First-principles data

| compound | space group | system | theory | remark | result |
|---|---|---|---|---|---|
| amorphous SiO2 with 4.1 OH per nm² | - | band of the Hf-N stretch of N bonded to two C and Hf (mixed with the rock of CH3 bonded to C; 2 modes per cell) at the reacting site after the step O-H* + O-Hf(NEtMe)3* → (O)2Hf(NEtMe)2* + HNEtMe (earlier: Hf(NEtMe)4 binds at O-H and loses NEtMe as HNEtMe), 1.5 nm² cell | rev-vdW-DF2 | such values missed their lab check in r2SCAN+rVV10; one small patch, and a learned potential made the glass; the product may have lower forms | harmonic vibrational frequency (intensity-weighted average) 567 cm^-1 |
| LuPt$_2$Si$_2$ | I4/mmm | after r2SCAN structural relaxation | r²SCAN with spin–orbit coupling | - | ρ₀λ product along a (constant mean free path approximation) 13.5 ×10⁻¹⁶ Ω m²; (ρ₀λ)_c, constant mean free path 10.3 ×10⁻¹⁶ Ω m²; ρ$_{0λ}$ from the directionally averaged conductivity in the constant-mean-free-path approximation 12.2 ×10⁻¹⁶ Ω m² |
| α-Si$_3$N$_4$ | - | B interstitial | r2SCAN meta-GGA | the spin is unsure; a lower state may be missing | B local moment for q = -2 (PAW sphere) 0.01 Bohr magnetons |
| HfSiO4 | I41/amd | As migration by the interstitial mechanism, path: the lowest for long-range travel along one line, charge -1 | r2SCAN meta-GGA | a rival form or path lies close; not checked against measurements | migration volume ΔV$_m$ = ∂E$_m$/∂P 0.0 Å³; biaxial strain sensitivity of the activation energy for migration, (001) plane, tension positive -109 meV/%; min. dE_m/dε over orientations (uniaxial stress ∥ [100], tensile ε > 0) -127 meV/%; upper limit over orientations of the slope of hopping barrier versus tensile strain, uniaxial loading along [100] 23 meV/% |